First-principles data

| Compound | Case | Functional | Remark | Thermodynamically stable charge state for E$_F$ at the InP valence band maximum [e] | Stable defect charge state at E$_F$ = E$_C$ of InP [e] |
|---|---|---|---|---|---|
| phosphorus on the indium site near the Al$_2$O$_3$/InP(001) interface (In-terminated InP) | 0.4 Å into the InP from interface 1, the upper cation-terminated (001) face of InP against Al2O3, at a site bonded to 3 O + 2 P | HISS | one site in one model; shallow levels aren't counted; includes a wider rearrangement of the stack; a charge may be bound only by the small cell | 2 | 0.00 |